Q: What does DFT-PBEsol give for a 5-atom Nb cluster on bare TiN(100) (unreacted with the surface) (remark: the same calculation in r2SCAN+rVV10 missed its lab check)?
A: The energy of the heaped or upright form less the flat-lying form is 0.29 eV.

Task: estimate the DFT-PBEsol result for a 6-atom Ag cluster on Si(100)-(2×1), with one H on each dimer atom (unreacted with the surface) (remark: the same calculation in r2SCAN+rVV10 missed its lab check; rests on an intact structure that is metastable against reacting with the surface; the flat form isn't level).
Answer: energy of the heaped or upright form less the flat-lying form 0.11 eV

Q: What does HSE06+D3(BJ)//r²SCAN+rVV10 give for Al_4/α-cristobalite SiO2(101), F coverage 4.9 per nm² (adsorbed without reacting with the surface) (remark: the same calculation in r2SCAN+rVV10 missed its lab check; rests on an intact structure that is metastable against reacting with the surface)?
A: The energy of the heaped or upright form less the flat-lying form is 0.06 eV.

Task: estimate the RPBE result for a cluster of 5 Ti atoms on the bare TiC(100) surface (adsorbed without reacting with the surface) (remark: the same calculation in r2SCAN+rVV10 missed its lab check; rests on an intact structure that is metastable against reacting with the surface; the program warned about an electronic state).
Answer: energy of the heaped or upright form less the flat-lying form 0.81 eV

Task: estimate the DFT-PBEsol result for a 3-atom rhodium cluster supported on fluorinated α-Al2O3(0001) at a bridging fluorine coverage of 15.3 nm⁻² (adsorbed without reacting with the surface) (remark: the same calculation in r2SCAN+rVV10 missed its lab check; the flat form may be barely stable, or a saddle).
Answer: energy of the heaped or upright form less the flat-lying form -0.09 eV

Q: What does DFT-PBEsol give for antimony cluster (n = 5) on a monolayer WSe2 support (adsorbed without reacting with the surface) (remark: the same calculation in r2SCAN+rVV10 missed its lab check)?
A: The energy of the heaped or upright form less the flat-lying form is -1.03 eV.

Q: What does RPBE give for Rh(111)-supported Co4 cluster (adsorbed without reacting with the surface) (remark: the same calculation in r2SCAN+rVV10 missed its lab check; the program warned about an electronic state)?
A: The energy of the heaped or upright form less the flat-lying form is 0.71 eV.

Task: estimate the rev-vdW-DF2 result for Ag_2 on unpassivated Ge(100) p(2×2) (buckled-dimer reconstruction) (adsorbed without reacting with the surface) (remark: the same calculation in r2SCAN+rVV10 missed its lab check; an atom lies within the surface).
Answer: energy of the heaped or upright form less the flat-lying form 0.49 eV